1. HCl adsorbed on bare TiN(100), coverage 0.86 per nm², reacted: split into Cl (on Ti) and H (on Ti), 1 Cl-H bond opened: r2SCAN+rVV10 shortest bond from adsorbate Cl to surface Ti 2.33 Å, shortest bond from adsorbate H to surface Ti 1.75 Å